{"compound": "CsFeTe₂", "space_group": "I4̄m2", "method": "r2SCAN+rVV10", "total magnetic moment per atom [μ_B/atom]": 0.00}
{"compound": "Ag₂ScSbO₅", "space_group": "C2/c", "method": "r2SCAN+rVV10", "total magnetic moment per atom [μ_B/atom]": 0.00}
{"compound": "MnRu3Si6", "space_group": "P-4c2", "method": "DFT (r2SCAN)", "total magnetic moment per atom [μ_B/atom]": 0.00}
{"compound": "Li2CaTi3Sb2Te3", "space_group": "R3m", "method": "DFT (r2SCAN)", "total magnetic moment per atom [μ_B/atom]": 0.00}
{"compound": "SrZnO", "space_group": "P4/nmm", "method": "DFT (r2SCAN)", "total magnetic moment per atom [μ_B/atom]": 0.00}
{"compound": "BaWF₈", "space_group": "Cmcm", "method": "DFT (r2SCAN)", "total magnetic moment per atom [μ_B/atom]": 0.00}
{"compound": "Ag₄NiTe₄", "space_group": "R3̄", "method": "r2SCAN+rVV10", "total magnetic moment per atom [μ_B/atom]": 0.00}
{"compound": "Mo2Re2H3", "space_group": "P3m1", "method": "DFT (r2SCAN)", "total magnetic moment per atom [μ_B/atom]": 0.00}
{"compound": "La₂Si₂O₇", "space_group": "C2/m", "method": "DFT (r2SCAN)", "total magnetic moment per atom [μ_B/atom]": 0.00}
{"compound": "BaNi2TiO6", "space_group": "C2/m", "method": "r2SCAN+U", "remark": "the magnetic order is undecided", "total magnetic moment per atom [μ_B/atom]": 0.20}
{"compound": "PtMoS4", "space_group": "P42/mcm", "method": "r2SCAN+rVV10", "total magnetic moment per atom [μ_B/atom]": 0.00}
{"compound": "Zn₂GeN₂", "space_group": "P3m1", "method": "DFT (r2SCAN)", "total magnetic moment per atom [μ_B/atom]": 0.00}
{"compound": "ordered Mg₀.₄Cd₀.₆S", "space_group": "Imm2", "method": "r2SCAN+rVV10", "total magnetic moment per atom [μ_B/atom]": 0.00}
{"compound": "Sr₃AlWN₅", "space_group": "P1", "method": "DFT (r2SCAN)", "total magnetic moment per atom [μ_B/atom]": 0.00}
{"compound": "KTiCd5", "space_group": "P-1", "method": "DFT (r2SCAN)", "total magnetic moment per atom [μ_B/atom]": 0.00}
{"compound": "Ni3ZrO5", "space_group": "P21/c", "method": "r2SCAN+U", "total magnetic moment per atom [μ_B/atom]": 0.00}
{"compound": "Ti8VCo", "space_group": "P4/m", "method": "DFT (r2SCAN)", "total magnetic moment per atom [μ_B/atom]": 0.00}
{"compound": "Bi2Te3", "space_group": "Immm", "method": "r2SCAN+rVV10", "total magnetic moment per atom [μ_B/atom]": 0.00}
{"compound": "CuAu₂O₄", "space_group": "Fddd", "method": "DFT (r2SCAN)", "total magnetic moment per atom [μ_B/atom]": 0.00}
{"compound": "SrZn2AsP", "space_group": "P21/c", "method": "DFT (r2SCAN)", "total magnetic moment per atom [μ_B/atom]": 0.00}
{"compound": "Bi₂SnTe₅", "space_group": "Pm", "method": "r2SCAN+rVV10", "total magnetic moment per atom [μ_B/atom]": 0.00}
{"compound": "Mg₃FeInN₄", "space_group": "C222₁", "method": "DFT (r2SCAN)", "total magnetic moment per atom [μ_B/atom]": 0.00}
{"compound": "BaAlSn3", "space_group": "P-6m2", "method": "DFT (r2SCAN)", "total magnetic moment per atom [μ_B/atom]": 0.00}
{"compound": "Cs3CdVSe5", "space_group": "C2/m", "method": "DFT (r2SCAN)", "total magnetic moment per atom [μ_B/atom]": 0.00}